Computed values

r²SCAN+rVV10 predicts that AgSc2O2(PO4) (space group P-1, no. 2) has a volumetric mass density of 4.12 g/cc, a ΔE vs. competing phases of 148 meV/atom and a cohesive energy Ec of 6.02 eV per atom.

DFT (r2SCAN) predicts that Mn4CuAl4Ge (space group P4/m, no. 83) has a volumetric mass density of 5.63 g/cc, a ΔE vs. competing phases of 39 meV/atom, a cohesive energy Ec of 3.74 eV per atom and a DOS(EF) of 0.28 per eV per atom.

DFT (r2SCAN) predicts that ThZr3Pt4 (space group Pmma) has a volumetric mass density of 13.02 g/cc, a ΔE vs. competing phases of 28 meV/atom, a cohesive energy Ec of 6.92 eV per atom and a DOS(EF) of 0.51 per eV per atom.

r²SCAN+rVV10 gives Cu2Hg2SiSe5 (space group P-3m1, no. 164) a volumetric mass density of 7.48 g/cc, a ΔE vs. competing phases of 188 meV/atom, a cohesive energy Ec of 2.94 eV per atom and a DOS(EF) of 0.31 per eV per atom.